DFT-r2SCAN predicts that Mo2CrSi (P42/mmc) has an Im ε_inter at ħω = 0.5 eV of 73, an Im ε_inter at ħω = 0.75 eV of 62, an Im ε_inter at ħω = 1 eV of 47, an Im ε_inter at ħω = 1.25 eV of 31, an Im ε_inter at ħω = 1.5 eV of 27 and an Im ε_inter at ħω = 2 eV of 33. DFT-r2SCAN gives Au2ZnIn2 (Pmmn) an Im ε_inter at ħω = 3 eV of 11 and an Im ε_inter at ħω = 5 eV of 3.0. DFT-r2SCAN predicts that Mn4Ir7Ge6 (Im-3m) has an Im ε_inter at ħω = 3 eV of 19 and an Im ε_inter at ħω = 5 eV of 8.8. DFT-r2SCAN gives Zr4InN2 (Cmcm) an Im ε_inter at ħω = 0.5 eV of 52, an Im ε_inter at ħω = 0.75 eV of 36, an Im ε_inter at ħω = 1 eV of 33, an Im ε_inter at ħω = 1.25 eV of 27, an Im ε_inter at ħω = 1.5 eV of 23 and an Im ε_inter at ħω = 2 eV of 17. DFT-r2SCAN gives LaAg2Al10 (Fmmm) an Im ε_inter at ħω = 3 eV of 14 and an Im ε_inter at ħω = 5 eV of 3.7. DFT-r2SCAN gives V4GaC2As (P-6m2) an Im ε_inter at ħω = 3 eV of 14 and an Im ε_inter at ħω = 5 eV of 14. DFT-r2SCAN gives Sc3CuAg2 (P4/mmm) an Im ε_inter at ħω = 0.5 eV of 75, an Im ε_inter at ħω = 0.75 eV of 24, an Im ε_inter at ħω = 1 eV of 9.9, an Im ε_inter at ħω = 1.25 eV of 8.2, an Im ε_inter at ħω = 1.5 eV of 7.1 and an Im ε_inter at ħω = 2 eV of 6.6. DFT-r2SCAN gives Nb2Rh2In (P4/mbm) an Im ε_inter at ħω = 3 eV of 20 and an Im ε_inter at ħω = 5 eV of 15. DFT-r2SCAN predicts that LaPdAl11 (C2/m) has an Im ε_inter at ħω = 3 eV of 14 and an Im ε_inter at ħω = 5 eV of 4.7. DFT-r2SCAN gives CeBeH5 (Imm2) an Im ε_inter at ħω = 3 eV of 3.2 and an Im ε_inter at ħω = 5 eV of 8.0. DFT-r2SCAN gives C15 Laves phase CeRh2 an Im ε_inter at ħω = 3 eV of 19 and an Im ε_inter at ħω = 5 eV of 9.3. DFT-r2SCAN gives Y3RuIn (Fmmm) an Im ε_inter at ħω = 0.5 eV of 68, an Im ε_inter at ħω = 0.75 eV of 48, an Im ε_inter at ħω = 1 eV of 36, an Im ε_inter at ħω = 1.25 eV of 26, an Im ε_inter at ħω = 1.5 eV of 23 and an Im ε_inter at ħω = 2 eV of 18. DFT-r2SCAN gives ZrPd7Sb2 (I4/mmm) an Im ε_inter at ħω = 0.5 eV of 43, an Im ε_inter at ħω = 0.75 eV of 41, an Im ε_inter at ħω = 1 eV of 50, an Im ε_inter at ħω = 1.25 eV of 26, an Im ε_inter at ħω = 1.5 eV of 24 and an Im ε_inter at ħω = 2 eV of 31. DFT-r2SCAN gives La6YAg5 (Cmmm) an Im ε_inter at ħω = 0.5 eV of 97, an Im ε_inter at ħω = 0.75 eV of 68, an Im ε_inter at ħω = 1 eV of 44, an Im ε_inter at ħω = 1.25 eV of 30, an Im ε_inter at ħω = 1.5 eV of 21 and an Im ε_inter at ħω = 2 eV of 15. DFT-r2SCAN gives La4RuAg2 (C2/m) an Im ε_inter at ħω = 3 eV of 11 and an Im ε_inter at ħω = 5 eV of 5.3. DFT-r2SCAN predicts that Zr6Ir5Cu (Immm) has an Im ε_inter at ħω = 3 eV of 12 and an Im ε_inter at ħω = 5 eV of 14. DFT-r2SCAN gives ErNiSn (Pnma) an Im ε_inter at ħω = 3 eV of 12 and an Im ε_inter at ħω = 5 eV of 8.9. DFT-r2SCAN predicts that CoRhIr2 (I4/mmm) has an Im ε_inter at ħω = 3 eV of 17 and an Im ε_inter at ħω = 5 eV of 5.6. DFT-r2SCAN gives TiMo5Si2 (P-4m2) an Im ε_inter at ħω = 0.5 eV of 58, an Im ε_inter at ħω = 0.75 eV of 51, an Im ε_inter at ħω = 1 eV of 40, an Im ε_inter at ħω = 1.25 eV of 40, an Im ε_inter at ħω = 1.5 eV of 39 and an Im ε_inter at ħω = 2 eV of 35. r2SCAN+rVV10 predicts that NiPt2Se6 (C2/m) has an Im ε_inter at ħω = 3 eV of 14 and an Im ε_inter at ħω = 5 eV of 4.1. DFT-r2SCAN predicts that ScFeNi2C (P4/mmm) has an Im ε_inter at ħω = 0.5 eV of 37, an Im ε_inter at ħω = 0.75 eV of 29, an Im ε_inter at ħω = 1 eV of 21, an Im ε_inter at ħω = 1.25 eV of 21, an Im ε_inter at ħω = 1.5 eV of 23 and an Im ε_inter at ħω = 2 eV of 16. DFT-r2SCAN predicts that NdRh3B2 (P6/mmm) has an Im ε_inter at ħω = 0.5 eV of 30, an Im ε_inter at ħω = 0.75 eV of 35, an Im ε_inter at ħω = 1 eV of 28, an Im ε_inter at ħω = 1.25 eV of 30, an Im ε_inter at ħω = 1.5 eV of 29 and an Im ε_inter at ħω = 2 eV of 16. DFT-r2SCAN gives Y3MgAu2 (P4/mmm) an Im ε_inter at ħω = 3 eV of 6.6 and an Im ε_inter at ħω = 5 eV of 6.1. DFT-r2SCAN gives AgAl4 (I4/mmm) an Im ε_inter at ħω = 3 eV of 9.8 and an Im ε_inter at ħω = 5 eV of 1.8.